DFT results

PBE+D3(BJ) run on α-SnO (space group P4/nmm), Sb replacing Sn (SbSn), substituted fraction x = 1/16 finished: cell length a = 3.827 Å, c-axis length = 4.673 Å, average distance from the dopant site to its 4 nearest neighbors = 2.123 Å, ΔV_atom/V_atom = -1.958 %
r2SCAN meta-GGA run on (100)-oriented tetragonal AgCuIn₄ surface (space group I422), film 6.8 angstroms in thickness (remark: doubtful) finished: mean density of states in a window of roughly ±0.2 eV centred on EF = 0.390 states/eV per atom
DFT (PBEsol) run on Mn₂PdNi, (110)-oriented slab, approximately 8 Å thick, indexed in the ordered unit cell, with Cr on the outermost Mn sites finished: mean density of states in a window of roughly ±0.2 eV centred on EF = 1.234 states/eV per atom, spin polarisation near the Fermi level = 35.36 %, maximum local spin moment = 3.391 Bohr magnetons
DFT (PBE) run on Li₂GaPTe, (110)-oriented slab, approximately 10 Å thick, indexed in the ordered unit cell, with Na on the outermost Li sites finished: nearest-neighbor distance averaged over all atoms = 2.557 Å, thickness excluding van der Waals radii = 9.621 Å, dNN between a substituted site and the rest of the film = 2.619 Å
RPBE run on Ni3Si (space group Pm-3m) finished: calculated band gap = 0.00 eV [experimental value: band gap 0 eV (metallic, no gap)]
DFT-LDA run on triclinic Sc₈InGaAl₂N₁₂ (space group P1̄) (remark: doubtful) finished: CBM effective mass = 0.39 m_0
DFT (PBEsol) run on Y2Re4Si2BC (space group C2/m) finished: V/N = 15.7 Å³/atom
DFT (PBE) run on (100)-oriented orthorhombic Ni₂Si surface (space group Pnma), film 4.9 angstroms in thickness finished: mean density of states in a window of roughly ±0.2 eV centred on EF = 0.747 states/eV per atom
DFT-LDA run on (001)-oriented fcc Tc surface, film 15.5 angstroms in thickness finished: mean density of states in a window of roughly ±0.2 eV centred on EF = 1.166 states/eV per atom
HSEsol run on hexagonal ordered W₀.₅Mo₀.₅Te₂ (space group P6̄m2), neutral Te vacancy (VTe) (next to 3 Mo), 24-atom supercell finished: calculated largest spacing between adjacent energy levels near the Fermi level = 0.515 eV, calculated occupied-unoccupied gap = 0.515 eV
PET-OMat-S (machine-learned potential) run on (100)-oriented orthorhombic CoCuGe₂ surface (space group Pmn2₁), film 3.5 angstroms in thickness finished: specific surface energy = 1.06 J m⁻²
HSE06@PBE run on HfZrO4 (space group P21/m), neutral O vacancy (site 1 of 4), 24-atom cell finished: calculated largest spacing between adjacent energy levels near the Fermi level = 3.533 eV, calculated occupied-unoccupied gap = 1.883 eV
MACE-MPA-0 (machine-learned potential) run on LuAlO3 (space group Cm), neutral Al vacancy (4-fold site), 30-atom cell, from the pure elements finished: E_f = 11.61 eV
DFT (PBEsol) run on orthorhombic perovskite SrHfO₃ (space group Pnma), Ta replacing Hf (TaHf), 12.5% Ta-doped (remark: doubtful) finished: total spin magnetic moment of the cell = 0.254 Bohr magnetons, maximum local spin moment = 0.054 Bohr magnetons
DFT (PBEsol) run on (112̄0)-oriented rhombohedral ZrNb₃C₄ surface (space group R3̄m), film 4.8 angstroms in thickness finished: nearest-neighbor distance averaged over all atoms = 2.169 Å, film thickness t from the outermost nuclear positions = 3.165 Å, shortest interatomic distance = 2.103 Å
r2SCAN meta-GGA run on rhombohedral BiAlO3 (space group R3c), Pb substituting for Al, 1 in 8 finished: total spin magnetic moment of the cell = 1 Bohr magnetons, maximum local spin moment = 0.250 Bohr magnetons